## C$_{15}$H$_{13}$NO$_{3}$ (#2)
r²SCAN+rVV10 results
closest C–H contact distance: 1.08 Å
closest O–N contact distance: 1.22 Å
closest C–O contact distance: 1.38 Å
shortest C–C bond length: 1.39 Å